compound  system  theory  remark  imaginary vibrational frequency of O in the fixed host (lowest of three modes) [cm⁻¹]  rigid-host ν_vib(O) for the middle of the three modes [cm^-1]  highest of the three local vibrational mode (LVM) frequencies of O in the frozen host [cm^-1]
additional O atom in a-Al₆₀Ti₄₀  in one cell, at the highest saddle of the easiest endless path, with nearby atoms Al 1.89, Ti 2.00, Ti 2.00, Al 2.04 Å away  r2SCAN  a learned potential made the glass  56  375  513
additional O atom in a-Ru₇₂B₂₈  in one cell, at the highest saddle of the easiest endless path, with nearby atoms B 1.41, Ru 2.00, Ru 2.13, Ru 2.33, Ru 2.45 Å away  r2SCAN  a learned potential made the glass  276  521  662